* step HCOOH* → HCO* + OH* on the (211) surface of iridium precovered with 1.6 (Cp) per nm², cell cross-section 1.82 nm^2: r2SCAN+rVV10//rev-vdW-DF2 (remark: the same calculation in rev-vdW-DF2 missed its lab check on clean surfaces' barriers; any barrier to entering the layer is left out) ETS relative to the gas-phase reactant -0.89 eV
* surface reaction MoO2Cl2_ads → MoOCl2_ads + O_ads on Mo(321) with 5.4 × 10¹⁴ cm⁻² of preadsorbed Al, cell cross-section 1.11 nm^2: RPBE//rev-vdW-DF2 ETS relative to the gas-phase reactant -2.78 eV, ΔEa,app (covered − clean), with gas-phase reference states 1.07 eV
* splitting of Al(CH3)3* into Al(CH3)2* and CH3* on the (211) face of rhodium with preadsorbed chlorine at 5.6 × 10¹⁴ cm⁻², cell cross-section 1.07 nm^2: r2SCAN+rVV10//rev-vdW-DF2 (remark: the same calculation in rev-vdW-DF2 missed its lab check on clean surfaces' barriers; the saddle has no imaginary mode on a rigid slab; the layer rearranges into a higher form than its reference, and a lower one may exist; the slab's lower magnetic state isn't used) ETS relative to the gas-phase reactant -2.24 eV
* the reaction HI* → H* + I* on Ru(0001) precovered with 1.9 (MeCp) per nm², 1.59 nm² cell: r2SCAN+rVV10//rev-vdW-DF2 (remark: the same calculation in rev-vdW-DF2 missed its lab check on clean surfaces' barriers; any barrier to entering the layer is left out) ETS relative to the gas-phase reactant -0.68 eV